tetragonal ordered Zn₂Sn₀.₅Si₀.₅O₄ [I4̄, #82], substitutional Li on the Zn site, 1 in 8 / DFT (PBEsol) / a 7.129 Å / c 6.746 Å / average distance from the impurity site to the 4 nearest atoms 1.960 Å / ΔV_atom/V_atom -0.525 %
SnZrTiS₆, freestanding sheet / hybrid DFT (HSE06) / theoretical band-gap energy 1.59 eV
rhombohedral SnNiAs₂ [R3m, #160], (112̄0) surface plane, 6.0 Å film / DFT (LDA) / EA 4.59 eV
ilmenite-type SnMnO₃, neutral Mn antisite on the Sn site, 40-atom cell / AM05 / theoretical max. energy gap near E_F 0.280 eV / theoretical energy separation between the highest filled and lowest empty states 0.280 eV
Bi2Te2Se [R3m], sheet, 2 layers / DFT (r2SCAN) (remark: doubtful) / EA 4.15 eV
hexagonal ordered InGa₀.₅Al₀.₅O₃ [P6̄m2, #187], neutral O vacancy (next to 1 Al), 30-atom cell, from the pure elements / DFT (PBEsol) / E_form 4.73 eV
orthorhombic Ga₂AlAs₃ [Cmc2₁, #36] / DFT (PBEsol) / longitudinal sound velocity v_l (polycrystalline) 5.142 km s⁻¹ / polycrystalline transverse sound velocity 2.910 km s⁻¹ / Debye temperature from elastic constants 338.8 K
orthorhombic Sb₂Se₃ [Pnma, #62], freestanding sheet, 1 layer / PBE+D3(BJ) / EA 4.36 eV [lab value: Sb2Se3 (Pnma): electron affinity = 4.15 eV]
WMoC2 [Pmm2] / DFT (PBE) / average DOS within approximately ±0.4 eV of the Fermi level 0.193 states/eV per atom
hexagonal Co₂Rh [P6̄m2, #187], substitutional Au on the Co site (site 3 of 5), 12.5% Au / DFT (PBE) / average DOS within approximately ±0.4 eV of the Fermi level 1.115 states/eV per atom / spin polarisation near the Fermi level -33.15 % / net spin magnetization integrated over the cell 14.98 μB / largest on-site spin moment 1.959 μB
diamond (C), (111) surface plane, 12.3 Å film, hydrogen-capped / RPBE / EA 0.85 eV
2H-WTe₂, freestanding sheet, 3 layers / rSCAN / EA 3.79 eV
tetragonal GeSe₂ [I4̄2d, #122], (110) surface plane, 12.8 Å film / DFT (PBE) / EA 4.67 eV
rhombohedral NiMgO₂ [R3̄m, #166], (112̄0) surface plane, 6.0 Å film / DFT (LDA) / electron work function 4.38 eV
Fe, thin film exposing the (0001) face, about 10 Å thick, with Ru for the outermost Fe / DFT (PBE) / net magnetization 0.00 μ_B/atom
Cd2SeTe [P3m1], (11-20) surface, 8.9 Å film / LAK / ionisation energy 5.83 eV